Simulation summary

r2SCAN run on NiRuSe4 (P21/c, monoclinic) finished: calculated smallest direct gap = 0.44 eV
HSE06 run on potassium pyrosulphate (P1, triclinic) finished: calculated smallest direct gap = 7.30 eV
r2SCANh run on Li5Lu5Mg2O12 (P42/nmc) finished: calculated smallest direct gap = 5.55 eV, D_calc = 7.03 g/cm³, ΔE vs. competing phases = 32 meV atom⁻¹
HSE06 run on Zr2IBrCl2 (Pm, monoclinic) finished: calculated smallest direct gap = 1.20 eV
r2SCANh run on palmierite-type Ba3Nb2O8 finished: calculated smallest direct gap = 6.20 eV, D_calc = 5.34 g/cm³, ΔE vs. competing phases = 26 meV atom⁻¹
r2SCAN+rVV10 run on titanium(IV) fluoride (I41/amd, tetragonal), without spin polarization finished: calculated smallest direct gap = 4.17 eV
PBE run on AlO2H (Pnnm) finished: calculated smallest direct gap = 5.89 eV
HSE06 run on Mg3Be2Zr2N6 (R-3m, rhombohedral) finished: calculated smallest direct gap = 2.90 eV
HSE06 run on LaFeTeO6 (P-31c, trigonal) finished: calculated smallest direct gap = 3.86 eV, D_calc = 5.71 g/cm³, ΔE vs. competing phases = -35 meV atom⁻¹
HSE06 run on strontium metaborate (Aea2, orthorhombic) finished: calculated smallest direct gap = 7.03 eV
r2SCAN+rVV10 run on CsRbKTe3 (Amm2) finished: calculated smallest direct gap = 1.16 eV
r2SCANh run on pyrite-type zinc diselenide finished: calculated smallest direct gap = 1.98 eV, D_calc = 5.93 g/cm³, ΔE vs. competing phases = 134 meV atom⁻¹